Calculated properties

We ran rev-vdW-DF2 on the band of the symmetric C-H stretch of CH3 bonded to C (mixed with the symmetric C-H stretch of CH2 bonded to two C; one mode per cell) at the reacting site after the step O-H* + Si(nPr)Cl3 → O-Si(nPr)Cl2* + HCl on α-cristobalite SiO2(101) surface with 4.9 single silanol groups per nm² (simulation cell of 1.6 nm²) (remark: the product may have lower forms) and found that its mean bond length ⟨r⟩ of the stretching bonds is 1.102 angstrom.